DFT results

- monoclinic HfO₂(1̄11) hydroxylated to 2.3 bridged and 2.3 terminal OH groups/nm², C atom (in C4H12N2Sn; bonded to 3 H and N; one of 4 alike) of the adsorbed product of the step O-H* + O-Sn(NMe2)3* → (O)2Sn(NMe2)2* + HNMe2 (earlier: Sn(NMe2)4 binds at O-H and loses NMe2 as HNMe2), areal coverage of 0.76 per square nanometer: PBEsol ΔSCF on r²SCAN+rVV10 geometries (remark: its lab check passed, but had no case like this; the product may have lower forms) core-level C 1s binding energy (from the vacuum level of the adsorbate-free surface, calibrated to one measured line) 290.50 eV